Calculated properties

Ti on Si's site in β-Si3N4 [P63/m] (in its lowest form at each charge) was studied in r²SCAN (remark: the supercell may bias an open shell's anisotropy; not checked against measurements), where its change in formation energy per unit tensile biaxial strain in the (001) plane for charge state -1 with the Fermi level at the valence band maximum equals -167 meV/%, its rate of change of the formation energy with uniaxial-stress tensile strain along [100], q = -1, Fermi energy at the valence band edge, lowest value over orientations equals -95 meV/% and its upper limit over orientations of the formation energy vs. tensile strain slope, uniaxial stress along [100], charge -1, Fermi energy at the valence band edge equals -20 meV/%.